DD-RSH-CAM with spin-orbit coupling gives Na<sub>4</sub>CdAs<sub>2</sub> in R-3m a calculated bandgap difference (lowest direct − fundamental, DD-RSH-CAM) of 0.19 eV. r²SCAN+D4 gives PNH<sub>3</sub>Cl<sub>3</sub> in P1 (spin-restricted) a V/N of 17 A^3/atom. HSE06 predicts that Mn4NBr5 in P-3m1 has a bandgap calculated with the HSE06 hybrid functional of 0.58 eV. r²SCAN+U fit to orders gives HeCoF<sub>3</sub> in P4/mbm a magnon bandwidth W from a fit to the energies of magnetic configurations of 105 meV, a Curie-Weiss temperature from energy mapping of -889 K, a magnon velocity from energy mapping of 35.1 km s⁻¹ and a mean-field Néel temperature T_N from energy mapping of 809 K.